Simulation summary

NaMoSe₃ (Pm3̄m, No. 221); PET-MAD-S 1.6 (machine-learned potential); G_H: 4.76 GPa; isotropic Young's modulus in the Voigt–Reuss–Hill (VRH) scheme: 13.94 GPa; C11: 69.34 GPa; C12: 66.69 GPa; C44: 10.33 GPa; ν (Hill average): 0.466
Ru₂SbS (Pmm2, No. 25); SevenNet-0 (machine-learned potential) (remark: doubtful: it relaxed to a cell whose proportions differ from the given one's by over 8%); cell volume per atom: 16.6 Å³/atom
W₄Se₇Te (P3m1, No. 156), -3% isotropic strain within the (0001) plane; PBE+D3(BJ); lattice constant a: 3.208 Å; lattice parameter c: 26.14 Å; calculated density: 10.09 g/cc; mean distance to the closest neighbouring atom: 2.537 Å; minimum first-shell coordination distance d_min of Se: 2.516 Å; maximum distance from Se to its first-shell neighbors: 2.524 Å
Ti₈Si₇Ge (P2/m, No. 10), -1.2% uniaxial strain parallel to [100]; PBE; theoretical energy band gap: 0.00 eV
TiSiO4 (Cmmm), +4.5% uniaxial strain along [001]; PBEsol (remark: doubtful); average high-frequency dielectric constant: 5.786
BaPbSn₂O₆ (P4/mmm, No. 123), +0.8% isotropic strain within the (001) plane; PBE (remark: doubtful); m_h* (harmonic average over directions): 1.323 m_0
HgTlTe (Pnma, No. 62); PET-MAD-S 1.6 (machine-learned potential) (remark: doubtful: it relaxed to a cell whose proportions differ from the given one's by over 8%); ΔE_f: -0.17 eV per atom
CaCdGeP2 (P63mc), -1% uniaxial strain along [11-20]; PBE (remark: doubtful: the gap is so narrow that the bands may be crossed or inverted); theoretical smallest valence-to-conduction band gap at the same k-point: 0.064 eV
In₃As₂Sb (P3m1, No. 156); rSCAN; cell volume per atom: 30.7 Å³/atom
Hf2GeSiO8 (I-4); LDA (remark: doubtful: it includes the strain energy of another functional's geometry); ΔE_f: -3.29 eV per atom
Pb2ZrTaO6 (P4/mmm); r²SCAN; ΔE_f: -2.48 eV per atom
Cd2HgTe3 (C222), +3% biaxial strain in the (001) plane; PET-OMAD-S (machine-learned potential); strain energy: 6.367 meV atom⁻¹; avg. in-plane stress (+ = tension): 0.980 GPa
Y₄CdAs₄S (R3m, No. 160), -1% uniaxial strain parallel to [0001]; PET-OMat-S (machine-learned potential); strain energy: 0.335 meV atom⁻¹; axial stress under uniaxial loading (tensile positive): -0.318 GPa
Ga4As3Sb (Cm), +0.5% biaxial strain in the (001) plane; PBEsol; strain energy: 0.375 meV atom⁻¹; avg. in-plane stress (+ = tension): 0.591 GPa
In₂AsSb (P4̄m2, No. 115); revPBE (remark: doubtful: the k-mesh, or the interpolation on it, may be too coarse); isotropic aggregate V_P: 3.529 km s⁻¹; aggregate shear-wave velocity V_S: 1.951 km s⁻¹; Debye temperature from elastic wave velocities: 200.1 K
Y₂SiGeO₇ (Cm, No. 8), -3% uniaxial strain parallel to [010]; GLLB-SC; electron band mass: 0.54 m_0
LiNiGa₂ (Fm3̄m, No. 225); vdW-DF2 (remark: without LO-TO splitting); highest phonon wavenumber at q = 0 (without LO–TO splitting): 309 cm⁻¹
WSeTe, sheet; PBE; WF: 4.55 eV
ZrTiVN₃ (P3̄m1, No. 164), P3̄m1 ordering, 33% unlike pairs; optB88-vdW; N(E) within ~0.4 eV of E_F: 0.575 states/eV per atom
Ca₂MoFeSi₂ (P4̄m2, No. 115); r²SCAN+rVV10; net spin moment: 0.37 μB/atom
GeSiC₂ (P6₃mc, No. 186); PBEsol (remark: without LO-TO splitting); highest phonon wavenumber at q = 0 (without LO–TO splitting): 888 cm⁻¹
TaAs2 (I4/mmm); PBE+D3(BJ); lowest q = 0 optical phonon frequency ν_opt (minus sign if imaginary): 169.0 cm⁻¹
NaHTeO₄ (P2₁/c, No. 14), in the NaHSeO₄ lattice; r²SCAN; electron band mass: 0.54 m_0
Sr₂TiNbO₆ (I4/m, No. 87), +1% uniaxial strain parallel to [100]; r²SCAN; cell volume per atom: 12.6 Å³/atom
Hf₃ZrO₈ (I4̄2m, No. 121); PBEsol; ΔE_f: -3.52 eV per atom
BeAl (P6̄m2, No. 187), P = 6 GPa; SevenNet-0 (machine-learned potential); cell volume per atom: 12.2 Å³/atom
Pb2SeTe (P4/mmm); PBEsol; lattice constant a: 4.445 Å; lattice parameter c: 6.287 Å; calculated density: 8.302 g/cc; mean distance to the closest neighbouring atom: 3.143 Å
CoPt3AgCd3 (P4mm); PBE; calculated density: 13.21 g/cc; mean distance to the closest neighbouring atom: 2.789 Å; lattice constant a: 4.119 Å; lattice parameter c: 8.072 Å; average first-shell bond length around the Pt site: 2.838 Å
YSc2N3 (I4/mmm); r²SCAN; lattice constant a: 3.301 Å; lattice parameter c: 13.91 Å; calculated density: 4.839 g/cc; mean distance to the closest neighbouring atom: 2.230 Å; minimum first-shell coordination distance d_min of Y: 2.334 Å; maximum distance from Y to its first-shell neighbors: 2.397 Å
Na₂Li₂TeSe₃ (P3m1, No. 156), P = 1.5 GPa; PBEsol; cell volume per atom: 22.1 Å³/atom
wurtzite InSb (P6₃mc, No. 186), from an initial WZ structure; PET-MAD-S 1.6 (machine-learned potential); ΔE_f: -0.23 eV per atom [expt.: InSb (ZnS type, F-43m): formation enthalpy -30.7 kJ/mol (298 K)]
MnNi2O4 (Fd-3m); PBE+U; ΔE_f: -1.38 eV per atom